We ran HSE06 ΔSCF on r²SCAN+rVV10 geometries on a surface Al atom (bonded to 4 O; 2.4 Å below the adsorbate-free surface's top heavy atom) beside intact adsorbed BCl3 on Al₂O₃ (amorphous, bare surface) (coverage 0.90 per nm²) (remark: its lab check passed, but had no case like this; one small patch, and a learned potential made the glass; at best metastable, as a reacted form is lower; a bond of the surface opens) and found that its core-level Al 2p3/2 binding-energy shift (relative to the substrate's own line) is 0.22 eV.